Calculated properties

a shorted capacitor of wurtzite AlN (0001) between Mo(110) electrodes, 8 cation planes thick, bcc Mo strained to fit the film, abrupt single-domain model, polarized from bottom to top, with one N moved from the film's outermost layer into the electrode at the top interface, one per 42 Å², neutral cell by r2SCAN+rVV10 (remark: not checked against measurements) => reaction energy for nitrogen transfer from the film into the electrode 2.96 eV, excess Bader electron count due to the defect, summed over the bottom electrode's own atoms 0.03, Bader electron transfer ΔN (defect → top-electrode atoms) -0.79, Bader charge of the moved N -1.35 e, depth of the moved N past the electrode's first metal plane 0.97 Å
wurtzite Al0.67Sc0.33N(0001) film sandwiched between Si-terminated CoSi2(111) electrodes under short-circuit conditions, 8 cation planes thick, ordered alloy with zigzag chains of the rarer cation, fluorite-type CoSi2 strained to fit the film, abrupt single-domain model, polarized from bottom to top, with one N moved from the film's outermost layer into the electrode at the bottom interface, one per 83 Å², neutral cell by PBEsol on r2SCAN+rVV10 geometries (remark: not checked against measurements; an electrode reconstructed) => reaction energy for nitrogen transfer from the film into the electrode 2.64 eV
short-circuited Al(111)/wurtzite AlN(0001)/Al(111) capacitor, 8 cation planes thick, fcc Al strained to fit the film, abrupt single-domain model, polarized from bottom to top, with one N moved from the film's outermost layer into the electrode at the top interface, one per 58 Å², neutral cell by RPBE on r2SCAN+rVV10 geometries (remark: not checked against measurements; an electrode reconstructed) => reaction energy for nitrogen transfer from the film into the electrode 3.37 eV
wurtzite Al0.67Sc0.33N(0001) film sandwiched between Si-terminated NiSi2(111) electrodes under short-circuit conditions, 8 cation planes thick, ordered alloy with zigzag chains of the rarer cation, fluorite-type NiSi2 strained to fit the film, abrupt single-domain model, polarized from bottom to top, with one N moved from the film's outermost layer into the electrode at the bottom interface, one per 83 Å², neutral cell by LDA on r2SCAN+rVV10 geometries (remark: not checked against measurements; an electrode reconstructed; the defect is spread over several sites) => reaction energy for nitrogen transfer from the film into the electrode 2.49 eV